According to r²SCAN, neutral interstitial xenon in NaCuSe [#129] (24 atoms per supercell, pure elements as reference) (remark: doubtful: it includes the strain energy of another functional's geometry) has a ΔEf of 5.77 eV.
At the PW91 level, the (11-20) GeC surface [#166] (9.8 Å slab) (remark: doubtful: it includes the strain energy of another functional's geometry) shows a surface energy γ of 1.31 J m⁻².
At the r²SCAN level, a hafnium-for-zirconium substitution (site 3 of 3) in Zr₃WTiC₅ [#160] (11.1% Hf-doped) (remark: doubtful: the cells may differ in a second way, such as a distortion that only some of them made, so their differences needn't come from the stated change) shows a mean density of states in a window of roughly ±0.4 eV centred on EF of 0.202 states/eV per atom.
At the PBEsol level, a neutral missing boron atom (site 2 of 2) in FeNiB₂ [#11] (32 atoms per supercell, pure elements as reference) shows a ΔEf of 1.47 eV.
At the MACE-MPA-0 (machine-learned potential) level, the (110) RuCoGa₂ surface [#123] (4.1 Å slab) shows a surface energy γ of 1.49 J m⁻².
According to PBEsol, Al2GaBAs4 [P-42m] has an incompressibility of 83 GPa.
At the PBEsol level, the (001) tetragonal ZnP₂ surface (18.4 Å slab) shows a conduction band minimum below the vacuum level of 3.64 eV.
According to PW91, the (010) Y₂ScGaN₄ surface [#8] (6.5 Å slab) (remark: doubtful: it includes the strain energy of another functional's geometry) has a surface energy γ of 1.50 J m⁻².
According to PBEsol, a neutral zinc-on-iron antisite (4-fold site) in Fe₅ZnO₈ [#216] (28-atom supercell) (remark: doubtful) has a mean density of states in a window of roughly ±0.4 eV centred on EF of 1.051 states/eV per atom, a spin polarisation near the Fermi level of -14.20 %, a cell spin magnetic moment of 16.72 μB and a largest single-site spin moment (m_max) of 3.249 μB.
At the PBE+U+D3(BJ) level, rutile (TiO₂) shows a theoretical energy band gap of 2.18 eV. In experiments on TiO2 (P42/mnm), the band gap is 3.0 eV (rutile).
At the r²SCAN level, a zirconium-for-titanium substitution in TiTaAl₄ [#38] (25% Zr-doped) shows a mean density of states in a window of roughly ±0.4 eV centred on EF of 0.384 states/eV per atom.
At the PBE level, the (10-11) Rb₂O surface [#166] (7.3 Å slab) shows a conduction band minimum below the vacuum level of 1.46 eV.
According to PBEsol, the (110) surface of CsCl-type RuSi [Pm-3m] (6.2 Å film) has a surface energy γ of 2.00 J m⁻².
At the revPBE+D3(BJ) level, the (101) surface of rutile SnO2 [P42/mnm] (10.8 Å film) (remark: doubtful: it includes the strain energy of another functional's geometry) shows a surface energy γ of 1.78 J m⁻².
According to LDA (VWN), an atomically thin sheet of PtTeS (remark: doubtful: it includes the strain energy of another functional's geometry) has a ΔE_mix vs. isostructural 2D PtTe₂ and 2D PtS₂ of 36.38 meV per atom.
According to PBE, the (110) surface of HfTiN2 [P4/mmm] (8.8 Å film) has an average nearest-neighbor distance of 2.109 Å, a distance between the top and bottom atomic planes of the slab of 6.750 Å and a minimum interatomic distance of 1.993 Å.